formula; symmetry; case; theory; remark; substitution energy [eV]
C15 TiCo2; Fd-3m; Ca substituting for Ti, 1 in 8; SevenNet-0 (machine-learned potential); -; 2.1
hexagonal Ta2Nb2MoP5; P-6m2; point defect Pb(Ta), substituted fraction x = 1/6; r2SCAN+SOC; -; 5.7
La3InO6; Cmc21; Fe substituting for In, 1 in 4; PBEsol; -; 0.4
monoclinic Bi3AsSe3; P2_1/m; point defect Te(Se) (site 1 of 3), substituted fraction x = 1/12; r2SCAN; doubtful: the cells may differ in a second way, such as a distortion that only some of them made, so their differences needn't come from the stated change; 0.3
GeAsSe; -; point defect Te(As) in a sheet, substituted fraction x = 1/12; r2SCAN; doubtful; 0.9
B2 BeTi; -; point defect Cu(Ti), substituted fraction x = 1/32; MACE-MPA-0+D3(BJ) (machine-learned potential); -; 0.6
rhombohedral InAl4P3Sb2; R3m; point defect Cd(In), substituted fraction x = 1/4; r2SCAN; -; 0.5
Si; Ia-3; W substituting for Si, 1 in 64; r2SCAN; -; 2.6
V5RuGa2; P-4m2; Nb substituting for V (site 1 of 2), 1 in 20; LDA; doubtful: it includes the strain energy of another functional's geometry; 0.5
tetragonal ScZrRh2; P4/mmm; point defect W(Sc), substituted fraction x = 1/8; TM; doubtful: it includes the strain energy of another functional's geometry; 2.6
tetragonal SrTaNO2; P4mm; point defect S(N), substituted fraction x = 1/6; PET-OMAD-S (machine-learned potential); -; 0.0
Na2BSO4F3; P-1; Mg substituting for Na (next to 3 F and 3 O), 1 in 8; r2SCAN; -; 3.1
trigonal Sc9Ga3O2; P-3m1; point defect Zn(Ga) (site 2 of 2), substituted fraction x = 1/6; HSE06; -; 0.7
Ga5Al3N4P4; R3m; C substituting for N (site 2 of 4), 1 in 12; SCAN+rVV10; doubtful: it includes the strain energy of another functional's geometry; 2.5
trigonal Ti3TaGa2C2; P3m1; point defect N(C) (next to 6 Ti), substituted fraction x = 1/8; HSE06; -; -1.9
tetragonal Ir; I4/mmm; point defect Re(Ir), substituted fraction x = 1/36; PBEsol; -; -0.7
tetragonal Y2Ni4GeSb3; P-4m2; point defect Bi(Sb) (4-fold site), substituted fraction x = 1/12; SCAN+rVV10; doubtful: it includes the strain energy of another functional's geometry; 1.1
C15 PuIr2; -; point defect Zr(Pu), substituted fraction x = 1/8; LDA; doubtful: it includes the strain energy of another functional's geometry; 0.0
tetragonal PtPd9Sn2; P4/mmm; point defect Si(Sn), substituted fraction x = 1/8; MACE-MPA-0 (machine-learned potential); -; 0.5
cubic Laves phase YCo2; Fd-3m; Lu substituting for Y, 1 in 8; r2SCAN; -; -0.3
tetragonal NbNiGe; I4/mmm; point defect Sb(Ge), substituted fraction x = 1/10; r2SCAN+SOC; doubtful: it includes the strain energy of another functional's geometry; 1.2
orthorhombic Nb14WPt; Cmmm; substitutional vanadium on the Nb site (site 3 of 6), substituted fraction x = 1/28; HSE06; -; 0.3
Hf6O; R-3; V substituting for Hf, 1 in 24; r2SCAN; -; 1.2
rhombohedral Au7In6Sn2; R3; point defect Ge(In) (11-fold site), substituted fraction x = 1/12; MACE-MPA-0 (machine-learned potential); -; 0.4
triclinic Pt4S3Se3Te2; P1; point defect Ga(Pt) (next to 5 S and 1 Se), substituted fraction x = 1/8; PET-OMat-S (machine-learned potential); doubtful: it includes the strain energy of another functional's geometry; -0.3
cubic MgScPtAu; F-43m; point defect Cd(Au), substituted fraction x = 1/16; PET-OMat-S (machine-learned potential); -; 0.9
monoclinic Ca3Pt4Si2; C2/m; point defect As(Si), substituted fraction x = 1/6; HSE06; -; 0.0
Ruddlesden-Popper Sr2TiO4; I4/mmm; point defect Ce(Ti), substituted fraction x = 1/5; PET-OMat-S (machine-learned potential); -; 1.2
trigonal K2SO3; P-3m1; point defect N(O), substituted fraction x = 1/18; SevenNet-0 (machine-learned potential); -; 3.7
cubic Au3VSe4; P-43m; point defect Cl(Se), substituted fraction x = 1/16; PBEsol; -; 0.2
tetragonal In4NAs3; P-4m2; point defect Si(N), substituted fraction x = 1/4; r2SCAN+D3(BJ)-ATM; -; 0.2
Ge3Si; Pmma; Sb substituting for Ge (site 1 of 3), 1 in 24; PBEsol; doubtful; 0.9